Calculated properties

Ni2 O4 Sr1 [P21/m] by r²SCAN+U => per-atom electron population of the occupied Ni(3d) states 8.1, centre of gravity of the occupied Ni 3d states with respect to the top of the valence band -3.80 eV, per-atom electron population of the occupied O(2p) states 5.1, centre of gravity of the occupied O 2p states with respect to the top of the valence band -3.42 eV